Simulation summary

hydroxylated α-cristobalite SiO2(101) (single silanols, 4.9 OH/nm²), band of the Si-O stretch of OH bonded to Hf and Si (one mode per cell) at the reacting site before the step O-HfCl3* + NH3 → O-HfCl2(NH2)* + HCl (earlier: HfCl4 binds at O-H and loses Cl as HCl), A_cell = 1.6 nm² / rev-vdW-DF2 (remark: such values missed their lab check in r2SCAN+rVV10; less sure, as it couples to atoms that were held) / band position (harmonic approximation) 800 1/cm